{"formula": "Li4Pu3AsS8", "sg": "R-3m", "xc": "r2SCAN", "electron density-of-states effective mass [mₑ]": 18, "N_c at 300 K [per cm³]": 2e+21, "separation between the lowest conduction band and the next one of the same spin [eV]": 0.00, "ΔE from CBM to opposite-spin CBM [eV]": 0.14, "hole DOS mass m_dh [mₑ]": 18, "effective density of states in the valence band at 300 K [per cm³]": 1.9e+21}
{"formula": "C26H24Br2CuN4O8", "sg": "P-1", "xc": "r2SCAN+rVV10", "electron density-of-states effective mass [mₑ]": 13, "N_c at 300 K [per cm³]": 1.1e+21, "separation between the lowest conduction band and the next one of the same spin [eV]": 0.38, "ΔE from CBM to opposite-spin CBM [eV]": 0.38, "hole DOS mass m_dh [mₑ]": 15, "effective density of states in the valence band at 300 K [per cm³]": 1.4e+21}
{"formula": "rubidium potassium zinc hydride (RbK2ZnH5)", "sg": "I4/mcm", "xc": "r2SCAN", "electron density-of-states effective mass [mₑ]": 1.7, "N_c at 300 K [per cm³]": 5.6e+19, "splitting between the lowest and second-lowest conduction bands [eV]": 0.00, "effective mass (holes) [mₑ]": 1.7, "hole DOS mass m_dh [mₑ]": 1.8, "effective density of states in the valence band at 300 K [per cm³]": 5.9e+19}
{"formula": "MgO (magnesium oxide)", "sg": "Ibam", "xc": "r2SCAN", "electron density-of-states effective mass [mₑ]": 0.41, "N_c at 300 K [per cm³]": 6.6e+18, "splitting between the lowest and second-lowest conduction bands [eV]": 2.96, "effective mass (holes) [mₑ]": 1.1, "hole DOS mass m_dh [mₑ]": 1.3, "effective density of states in the valence band at 300 K [per cm³]": 3.9e+19}
{"formula": "Mg3Cr2Si3O12", "sg": "Ia-3d", "xc": "r2SCAN+U", "electron density-of-states effective mass [mₑ]": 32, "N_c at 300 K [per cm³]": 4.5e+21, "separation between the lowest conduction band and the next one of the same spin [eV]": 0.00, "effective mass (holes) [mₑ]": 4.8, "hole DOS mass m_dh [mₑ]": 6.5, "effective density of states in the valence band at 300 K [per cm³]": 4.2e+20}
{"formula": "Cs3B12H12Br", "sg": "R-3m", "xc": "r2SCAN", "electron density-of-states effective mass [mₑ]": 0.42, "N_c at 300 K [per cm³]": 6.8e+18, "splitting between the lowest and second-lowest conduction bands [eV]": 0.38, "effective mass (holes) [mₑ]": 2.7, "hole DOS mass m_dh [mₑ]": 12, "effective density of states in the valence band at 300 K [per cm³]": 1e+21}
{"formula": "NbRb2OCl5", "sg": "I4mm", "xc": "r2SCAN+rVV10", "electron density-of-states effective mass [mₑ]": 3.3, "N_c at 300 K [per cm³]": 1.5e+20, "splitting between the lowest and second-lowest conduction bands [eV]": 1.47, "effective mass (holes) [mₑ]": 2.3, "hole DOS mass m_dh [mₑ]": 4.4, "effective density of states in the valence band at 300 K [per cm³]": 2.3e+20}
{"formula": "C5H9NO6P2S", "sg": "P-1", "xc": "r2SCAN+rVV10", "electron density-of-states effective mass [mₑ]": 11, "N_c at 300 K [per cm³]": 8.7e+20, "splitting between the lowest and second-lowest conduction bands [eV]": 0.01, "effective mass (holes) [mₑ]": 7.5, "hole DOS mass m_dh [mₑ]": 7.3, "effective density of states in the valence band at 300 K [per cm³]": 5e+20}
{"formula": "calcium iron tin oxide (Ca3Fe6Sn2O16)", "sg": "Pm", "xc": "r2SCAN+U", "electron density-of-states effective mass [mₑ]": 3.8, "N_c at 300 K [per cm³]": 1.8e+20, "separation between the lowest conduction band and the next one of the same spin [eV]": 0.11, "ΔE from CBM to opposite-spin CBM [eV]": 0.16, "effective mass (holes) [mₑ]": 2.4, "hole DOS mass m_dh [mₑ]": 3.5}
{"formula": "holmium zinc sulfide (Ho2ZnS4)", "sg": "Pnma", "xc": "r2SCAN", "electron density-of-states effective mass [mₑ]": 0.99, "N_c at 300 K [per cm³]": 2.5e+19, "splitting between the lowest and second-lowest conduction bands [eV]": 0.00, "effective mass (holes) [mₑ]": 0.83, "hole DOS mass m_dh [mₑ]": 0.91, "effective density of states in the valence band at 300 K [per cm³]": 2.2e+19}
{"formula": "sodium lithium uranium sulfide (Na2LiUS4)", "sg": "P2/m", "xc": "r2SCAN", "electron density-of-states effective mass [mₑ]": 7.8, "N_c at 300 K [per cm³]": 5.5e+20, "separation between the lowest conduction band and the next one of the same spin [eV]": 0.01, "hole DOS mass m_dh [mₑ]": 29, "effective density of states in the valence band at 300 K [per cm³]": 3.9e+21, "splitting between the top valence band and the next same-spin band [eV]": 0.30}
{"formula": "C6H6F4N2O3", "sg": "P21", "xc": "r2SCAN+rVV10", "electron density-of-states effective mass [mₑ]": 5.0, "N_c at 300 K [per cm³]": 2.8e+20, "splitting between the lowest and second-lowest conduction bands [eV]": 0.15, "effective mass (holes) [mₑ]": 3.8, "hole DOS mass m_dh [mₑ]": 6.5, "effective density of states in the valence band at 300 K [per cm³]": 4.2e+20}
{"formula": "thallium scandium neptunium selenide (Tl2ScNpSe4)", "sg": "P2/m", "xc": "r2SCAN+rVV10", "electron density-of-states effective mass [mₑ]": 1.5, "N_c at 300 K [per cm³]": 4.5e+19, "separation between the lowest conduction band and the next one of the same spin [eV]": 0.00, "effective mass (holes) [mₑ]": 0.78, "hole DOS mass m_dh [mₑ]": 2.1, "effective density of states in the valence band at 300 K [per cm³]": 7.8e+19}
{"formula": "rubidium calcium manganese bromide (Rb3CaMn2Br9)", "sg": "P-3m1", "xc": "r2SCAN+U+rVV10", "electron density-of-states effective mass [mₑ]": 0.60, "N_c at 300 K [per cm³]": 1.2e+19, "separation between the lowest conduction band and the next one of the same spin [eV]": 0.05, "effective mass (holes) [mₑ]": 3.0, "hole DOS mass m_dh [mₑ]": 6.6, "effective density of states in the valence band at 300 K [per cm³]": 4.3e+20}
{"formula": "lammerite-β (Cu3(AsO4)2)", "sg": "P21/c", "xc": "r2SCAN", "electron density-of-states effective mass [mₑ]": 4.3, "N_c at 300 K [per cm³]": 2.2e+20, "separation between the lowest conduction band and the next one of the same spin [eV]": 0.04, "effective mass (holes) [mₑ]": 6.2, "hole DOS mass m_dh [mₑ]": 5.2, "effective density of states in the valence band at 300 K [per cm³]": 3e+20}
{"formula": "ethylene glycol (C2H6O2)", "xc": "r2SCAN+rVV10", "electron density-of-states effective mass [mₑ]": 1.5, "N_c at 300 K [per cm³]": 4.8e+19, "splitting between the lowest and second-lowest conduction bands [eV]": 0.64, "effective mass (holes) [mₑ]": 8.5, "hole DOS mass m_dh [mₑ]": 12, "effective density of states in the valence band at 300 K [per cm³]": 1e+21}
{"formula": "CmO(OH)", "sg": "P21/m", "xc": "r2SCAN", "electron density-of-states effective mass [mₑ]": 0.45, "N_c at 300 K [per cm³]": 7.7e+18, "separation between the lowest conduction band and the next one of the same spin [eV]": 0.95, "effective mass (holes) [mₑ]": 7.8, "hole DOS mass m_dh [mₑ]": 26, "effective density of states in the valence band at 300 K [per cm³]": 3.4e+21}
{"formula": "rubidium barium protactinium sulfide (Rb2BaPa2S7)", "sg": "I4/mmm", "xc": "r2SCAN+rVV10", "electron density-of-states effective mass [mₑ]": 3.4, "N_c at 300 K [per cm³]": 1.5e+20, "splitting between the lowest and second-lowest conduction bands [eV]": 0.00, "effective mass (holes) [mₑ]": 1.4, "hole DOS mass m_dh [mₑ]": 2.9, "effective density of states in the valence band at 300 K [per cm³]": 1.2e+20}
{"formula": "rubidium cadmium fluoride (Rb6CdF8)", "sg": "Fm-3m", "xc": "r2SCAN", "electron density-of-states effective mass [mₑ]": 0.57, "N_c at 300 K [per cm³]": 1.1e+19, "splitting between the lowest and second-lowest conduction bands [eV]": 2.09, "hole DOS mass m_dh [mₑ]": 44, "effective density of states in the valence band at 300 K [per cm³]": 7.4e+21, "energy offset between the first and second valence bands [eV]": 0.00}
{"formula": "barium titanium oxide (Ba2Ti11O24)", "sg": "P1", "xc": "r2SCAN", "electron density-of-states effective mass [mₑ]": 11, "N_c at 300 K [per cm³]": 9.2e+20, "splitting between the lowest and second-lowest conduction bands [eV]": 0.03, "effective mass (holes) [mₑ]": 3.7, "hole DOS mass m_dh [mₑ]": 4.7, "effective density of states in the valence band at 300 K [per cm³]": 2.5e+20}
{"formula": "C3H7MgNO7", "sg": "P212121", "xc": "r2SCAN+rVV10", "electron density-of-states effective mass [mₑ]": 6.9, "N_c at 300 K [per cm³]": 4.6e+20, "splitting between the lowest and second-lowest conduction bands [eV]": 0.00, "effective mass (holes) [mₑ]": 5.7, "hole DOS mass m_dh [mₑ]": 10, "effective density of states in the valence band at 300 K [per cm³]": 8.2e+20}
{"formula": "Nd4Na5Si4O16F", "sg": "I-4", "xc": "r2SCAN", "electron density-of-states effective mass [mₑ]": 0.52, "N_c at 300 K [per cm³]": 9.5e+18, "splitting between the lowest and second-lowest conduction bands [eV]": 1.03, "effective mass (holes) [mₑ]": 12, "hole DOS mass m_dh [mₑ]": 13, "effective density of states in the valence band at 300 K [per cm³]": 1.2e+21}
{"formula": "CsGe2VBr8", "sg": "P-3", "xc": "r2SCAN+U+rVV10", "electron density-of-states effective mass [mₑ]": 14, "N_c at 300 K [per cm³]": 1.4e+21, "separation between the lowest conduction band and the next one of the same spin [eV]": 1.23, "effective mass (holes) [mₑ]": 3.4, "hole DOS mass m_dh [mₑ]": 9.7, "effective density of states in the valence band at 300 K [per cm³]": 7.6e+20}
{"formula": "silver cobalt fluoride (AgCoF4)", "sg": "P-1", "xc": "r2SCAN+U", "electron density-of-states effective mass [mₑ]": 21, "N_c at 300 K [per cm³]": 2.4e+21, "separation between the lowest conduction band and the next one of the same spin [eV]": 0.00, "effective mass (holes) [mₑ]": 6.0, "hole DOS mass m_dh [mₑ]": 13, "effective density of states in the valence band at 300 K [per cm³]": 1.1e+21}